Simulation summary

Task: estimate the the study of a defect in HSE06 (with r2SCAN's lattice and size correction) result for interstitial Zn in WO3 [P21/c].
Answer: defect's deepest level by HSE06, from the nearer band edge 0.41 eV

Q: What does the study of a defect in HSE06 (with r2SCAN+rVV10's lattice and size correction) give for Bi on Cd's site in Cd2Ge2As3P [C2]?
A: The defect's deepest level by HSE06, from the nearer band edge is 0.05 eV.

Task: estimate the the study of a defect in HSE06 (with r2SCAN+rVV10's lattice and size correction) result for the Te_Sb defect in USb2O6 [C2/m, monoclinic].
Answer: defect's deepest level by HSE06, from the nearer band edge 0.98 eV and dopant donor level below the conduction-band bottom, by HSE06 0.98 eV

Task: estimate the a hydrogen-like model (on r2SCAN's band mass) result for the Zr_Bi defect in Bi2O3 (bismuth trioxide) [P-42_1c, tetragonal] (remark: a hydrogen-like estimate).
Answer: defect's deepest level by HSE06, from the nearer band edge 0.00 eV and Zr's donor level below the conduction-band bottom, by HSE06 0.00 eV

Task: estimate the the study of a defect in HSE06 (with r2SCAN+rVV10's lattice and size correction) result for the H_i defect in cubic ruthenium(VIII) oxide.
Answer: defect's deepest level by HSE06, from the nearer band edge 1.61 eV, interstitial hydrogen's donor level below the conduction-band bottom, by HSE06 2.16 eV and formation energy of interstitial H⁺ at the valence-band top, from H2 gas, by HSE06 -1.98 eV

Q: What does the study of a defect in HSE06 (with r2SCAN+rVV10's lattice and size correction) give for the Fe_i defect in Ag2HgSiSe3S [Cm, monoclinic]?
A: The defect's deepest level by HSE06, from the nearer band edge is 0.40 eV.

Task: estimate the the study of a defect in HSE06 (on r2SCAN's structures) result for the F_O defect in Sr2VO4Cl [Pbcm, orthorhombic].
Answer: defect's deepest level by HSE06, from the nearer band edge 2.26 eV and dopant donor level below the conduction-band bottom, by HSE06 2.26 eV

Q: What does the study of a defect in HSE06 (with r2SCAN's lattice and size correction) give for interstitial Ag in Ga2MoO6 [P42/mnm]?
A: The defect's deepest level by HSE06, from the nearer band edge is 0.90 eV.

Q: What does the study of a defect in HSE06 (with r2SCAN's lattice and size correction) give for the Zr_Sr defect in ordered Ba0.25Sr0.75TiO3 [I4mm, tetragonal]?
A: The defect's deepest level by HSE06, from the nearer band edge is 0.30 eV.

Q: What does the study of a defect in HSE06 (with r2SCAN+rVV10's lattice and size correction) give for the H_i defect in 2H-molybdenum(IV) sulfide?
A: The defect's deepest level by HSE06, from the nearer band edge is 0.45 eV, the interstitial hydrogen's donor level below the conduction-band bottom, by HSE06 is 0.45 eV and the formation energy of interstitial H⁺ at the valence-band top, from H2 gas, by HSE06 is 1.30 eV.

Q: What does the study of a defect in HSE06 (with r2SCAN's lattice and size correction) give for the Co_i defect in TiSn4O10 [P-1, triclinic]?
A: The defect's deepest level by HSE06, from the nearer band edge is 1.67 eV.

Q: What does a hydrogen-like model (on r2SCAN's band mass) give for the S_Si defect in CdSiN2 [Pna2_1, orthorhombic] (remark: a hydrogen-like estimate)?
A: The defect's deepest level by HSE06, from the nearer band edge is 0.16 eV.

Q: What does a hydrogen-like model (on r2SCAN+rVV10's band mass) give for Cl on Se's site in Cd5TeSe4 [P3m1] (remark: a hydrogen-like estimate)?
A: The defect's deepest level by HSE06, from the nearer band edge is 0.02 eV and the Cl's donor level below the conduction-band bottom, by HSE06 is 0.02 eV.

Q: What does the study of a defect in HSE06 (with r2SCAN's lattice and size correction) give for a vanadium dopant on a strontium site in SrTi2O5 [Cmcm, orthorhombic]?
A: The defect's deepest level by HSE06, from the nearer band edge is 1.97 eV.

Q: What does the study of a defect in HSE06 (with r2SCAN's lattice and size correction) give for the Si_Mg defect in Mg2GeO4 (magnesium orthogermanate) [Pnma, orthorhombic]?
A: The defect's deepest level by HSE06, from the nearer band edge is 0.66 eV.

Task: estimate the the study of a defect in HSE06 (with r2SCAN's lattice and size correction) result for the Sb_Be defect in ordered BeGeAs1.5P0.5 [C2, monoclinic].
Answer: defect's deepest level by HSE06, from the nearer band edge 0.54 eV

Task: estimate the the study of a defect in HSE06 (with r2SCAN's lattice and size correction) result for the F_O defect in wolframite-type magnesium molybdate.
Answer: defect's deepest level by HSE06, from the nearer band edge 0.79 eV and F's donor level below the conduction-band bottom, by HSE06 0.79 eV

Task: estimate the a hydrogen-like model (on r2SCAN+rVV10's band mass) result for Te on As's site in In2SbAs [P-4m2] (remark: a hydrogen-like estimate).
Answer: defect's deepest level by HSE06, from the nearer band edge 0.00 eV and Te's donor level below the conduction-band bottom, by HSE06 0.00 eV

Task: estimate the the study of a defect in HSE06 (with r2SCAN's lattice and size correction) result for the Fe_i defect in GaN (gallium(III) nitride).
Answer: defect's deepest level by HSE06, from the nearer band edge 1.26 eV